compound & space group & case & method & result & lab value \\
\hline
PtGeO3 & Pmma & - & r2SCAN & density 7.99 g/cm³; energy above competing phases 196 meV/atom; cohesive energy 4.71 eV/atom & - \\
ZnHfMoO$_6$ & Pbcn, orthorhombic & - & r2SCAN & density 7.03 g/cm³; energy above competing phases 65 meV/atom; cohesive energy 5.91 eV/atom & - \\
Sr$_2$HfS$_4$ & Pbam, orthorhombic & - & r2SCAN+rVV10 & density 4.64 g/cm³; energy above competing phases 30 meV/atom; cohesive energy 5.47 eV/atom & - \\
YRh$_3$In$_2$ & P$\bar{3}$m1, trigonal & - & r2SCAN & density 9.94 g/cm³; energy above competing phases 11 meV/atom; cohesive energy 4.92 eV/atom; states at Fermi level 0.30 per eV per atom & - \\
LaZnS$_3$ & P2$_1$/c, monoclinic & non-spin-polarized & r2SCAN+rVV10 & density 4.73 g/cm³; cohesive energy 4.64 eV/atom & - \\
PdAs$_2$S$_4$ & C2/m, monoclinic & - & r2SCAN+rVV10 & density 3.80 g/cm³; energy above competing phases 72 meV/atom; cohesive energy 3.46 eV/atom & - \\
Zn$_4$CoMnGe$_3$Te$_9$ & Cm, monoclinic & - & r2SCAN & density 5.62 g/cm³; cohesive energy 2.84 eV/atom & - \\
Tb$_2$O$_3$ (terbium(III) oxide) & C2/c, monoclinic & - & r2SCAN & density 7.96 g/cm³ & Tb2O3 (cubic, Ia-3): density = 7.81 g/cm³ \\
CuCrTiO$_4$ & C2/m, monoclinic & - & r2SCAN+U & density 4.17 g/cm³; energy above competing phases 79 meV/atom & - \\
Ba$_3$Ni$_2$SeO$_9$ & P3m1, trigonal & - & r2SCAN+U & density 6.27 g/cm³; energy above competing phases 40 meV/atom & - \\
MgInF$_5$ & C2/c, monoclinic & - & r2SCAN & density 4.25 g/cm³; energy above competing phases 21 meV/atom; cohesive energy 4.44 eV/atom & - \\
Ni4AlPSe4 & P3m1 & - & r2SCAN+rVV10 & density 5.77 g/cm³; energy above competing phases 72 meV/atom; cohesive energy 4.28 eV/atom & - \\
Zr$_3$Co$_3$GaSi$_2$ & Pnma, orthorhombic & - & r2SCAN & density 7.00 g/cm³; energy above competing phases 0 meV/atom; cohesive energy 5.54 eV/atom; states at Fermi level 0.35 per eV per atom & - \\
LaGaTe$_3$ & Pnma, orthorhombic & - & r2SCAN+rVV10 & density 6.84 g/cm³; energy above competing phases 101 meV/atom; cohesive energy 4.00 eV/atom; states at Fermi level 0.26 per eV per atom & LaGaTe3 (hexagonal): density = 6.41 g/cm³ (X-ray density) \\
Al$_2$VTe$_4$ & P$\bar{3}$m1, trigonal & - & r2SCAN+rVV10 & density 4.88 g/cm³; cohesive energy 3.76 eV/atom & - \\
Bi$_2$PtO$_6$ & P312, trigonal & - & r2SCAN+rVV10 & density 9.47 g/cm³; energy above competing phases 63 meV/atom; cohesive energy 4.14 eV/atom & - \\
Ba$_4$CuInBi$_4$ & P2$_1$/c, monoclinic & - & r2SCAN & density 6.70 g/cm³; energy above competing phases 29 meV/atom; cohesive energy 3.25 eV/atom & - \\
Ba$_2$CuSe$_3$ & P4/nmm, tetragonal & - & r2SCAN & density 5.86 g/cm³; energy above competing phases 188 meV/atom; cohesive energy 4.07 eV/atom; states at Fermi level 0.11 per eV per atom & - \\
MgW2CoP4 & P-6m2 & - & r2SCAN+rVV10 & density 8.23 g/cm³; energy above competing phases 20 meV/atom; cohesive energy 5.26 eV/atom; states at Fermi level 0.23 per eV per atom & - \\
SiTeO5 & C2 & - & r2SCAN+rVV10 & density 4.41 g/cm³; energy above competing phases 12 meV/atom; cohesive energy 4.96 eV/atom & - \\
InW$_4$O$_4$ & R$\bar{3}$m, rhombohedral & - & r2SCAN & density 10.72 g/cm³; cohesive energy 6.37 eV/atom; states at Fermi level 0.139 per eV per atom & - \\
HfMn$_2$H$_2$ & I$\bar{4}$, tetragonal & - & r2SCAN & density 9.01 g/cm³; energy above competing phases 93 meV/atom; cohesive energy 3.73 eV/atom; states at Fermi level 0.52 per eV per atom & - \\
Zn$_3$Be$_3$Se$_4$S$_2$ & I$\bar{4}$2d, tetragonal & - & r2SCAN & density 4.45 g/cm³; energy above competing phases 47 meV/atom; cohesive energy 3.60 eV/atom & - \\
Zn$_3$(BO$_3$)$_2$ (zinc orthoborate) & R$\bar{3}$c, rhombohedral & - & r2SCAN & density 4.13 g/cm³; energy above competing phases 104 meV/atom; cohesive energy 5.08 eV/atom & - \\
Ge2S4F & Cmcm & - & r2SCAN+rVV10 & density 3.62 g/cm³; energy above competing phases 171 meV/atom; cohesive energy 3.63 eV/atom; states at Fermi level 0.19 per eV per atom & - \\
MnSc$_2$HfSe$_6$ & C2/m, monoclinic & - & r2SCAN+rVV10 & density 5.61 g/cm³; energy above competing phases 23 meV/atom; cohesive energy 5.09 eV/atom & - \\
Ta$_7$BiP & P4/nmm, tetragonal & - & r2SCAN+rVV10 & density 14.99 g/cm³; energy above competing phases 156 meV/atom; cohesive energy 7.31 eV/atom; states at Fermi level 0.89 per eV per atom & - \\
BaAl2Sb2O7 & R32 & - & r2SCAN & density 4.39 g/cm³; energy above competing phases 2 meV/atom; cohesive energy 5.40 eV/atom & - \\
Co$_4$Si$_3$ & R$\bar{3}$, rhombohedral & - & r2SCAN & density 7.24 g/cm³; energy above competing phases 55 meV/atom; cohesive energy 5.06 eV/atom; states at Fermi level 0.13 per eV per atom & - \\
BaBiSnF$_7$ & P$\bar{1}$, triclinic & - & r2SCAN & density 6.19 g/cm³; energy above competing phases 4 meV/atom; cohesive energy 4.42 eV/atom & - \\
Gd$_3$O$_4$ & Pnma, orthorhombic & - & r2SCAN+rVV10 & density 9.13 g/cm³; energy above competing phases 37 meV/atom; cohesive energy 7.02 eV/atom & - \\
SrInRuO$_5$ & P2$_1$2$_1$2$_1$, orthorhombic & - & r2SCAN+rVV10 & density 6.33 g/cm³; energy above competing phases 28 meV/atom; cohesive energy 5.15 eV/atom & - \\